Simulation summary

r2SCAN meta-GGA predicts that Al2ZrO5 [P-1] has a formation enthalpy of -3.39 eV atom⁻¹.
r2SCAN meta-GGA predicts that MnAl9Si2 [P-3m1] has a total magnetic moment per atom of 0.00 μ_B/atom.
r2SCAN+U predicts that RbSrFe3O6 [P21] has an incompressibility of 42 GPa.
r2SCAN meta-GGA gives the (001) surface of Pd13S2 [P-1] a WF of 4.95 eV.